Simulation summary

r2SCAN gives ErY2CuO6 in C2/m a formation enthalpy of -3.07 eV per atom. r2SCAN gives YBiO<sub>3</sub> in #62 a density of 7.63 g/cc, a formation energy ΔE<sub>cp</sub> relative to the most competing phases of 53 meV/atom and an atomisation energy per atom of 5.53 eV per atom. r2SCANh predicts that Sr5Cu12GeSi6Se24 in C2 has a calculated E<sub>g</sub>^dir of 2.00 eV, a density of 4.92 g/cc and a formation energy ΔE<sub>cp</sub> relative to the most competing phases of 47 meV/atom. r2SCAN gives the (001) face of Rb<sub>4</sub>Mg<sub>4</sub>RhBi<sub>3</sub> in #12 (remark: on (001), C next to Rh, H to Rb and Rh) a DFT-r2SCAN reaction barrier for CH<sub>4</sub> dissociation starting from the free molecule and clean surface of 0.70 eV, a r²SCAN barrier height ΔE‡ for dissociating adsorbed CH<sub>4</sub> of 0.78 eV and a transition-state (TS) energy for CH<sub>4</sub> splitting at the r2SCAN level of 0.70 eV. r2SCAN predicts that the (0001) surface of Ta6Au7C4 in R3m (remark: on the first side of (0001), next to Au) has a r²SCAN barrier height ΔE‡ for dissociating adsorbed H<sub>2</sub>O of 1.62 eV, a DFT-r2SCAN reaction barrier for H<sub>2</sub>O dissociation starting from the free molecule and clean surface of 1.34 eV, a r2SCAN energy of H<sub>2</sub>O fragments coadsorbed on neighboring sites of 1.04 eV and a transition-state (TS) energy for H<sub>2</sub>O splitting at the r2SCAN level of 1.34 eV. RPBE predicts that the (001) surface of Mn8Si in Fmm2 (remark: relaxed again to a volume 10% smaller than its try's) has an E<sub>ads</sub>(O) from RPBE of -1.41 eV, an E<sub>ads</sub>(C) from RPBE of 0.47 eV and a RPBE adsorption energy difference E<sub>ads</sub>(C) − E<sub>ads</sub>(O) of 1.88 eV. r2SCAN predicts that Er20Ru5RhPt54 in I4 (remark: 4f moments left out) has a magnetic moment of 0.00 μB/atom. DD-r2SCANH with spin-orbit coupling gives sodium gallium telluride (NaGaTe₂) in I4̄2d, #122 a bandgap difference (lowest direct − fundamental, DD-r2SCANH) of 0.00 eV. r2SCAN gives Fe4AlB6 in Cmmm a formation enthalpy of -0.12 eV per atom. r2SCAN gives Ni<sub>5</sub>CuGe<sub>2</sub> in #139 a magnetic moment of 0.00 μB/atom. r2SCAN gives Ba<sub>3</sub>Sr<sub>2</sub>V<sub>3</sub>O<sub>13</sub> in #147 a formation enthalpy of -3.06 eV per atom. r2SCAN predicts that half-Heusler FeNiSb (elements: metals) has an energy cost of the most favourable interchange of two atoms of different species of 1.04 eV.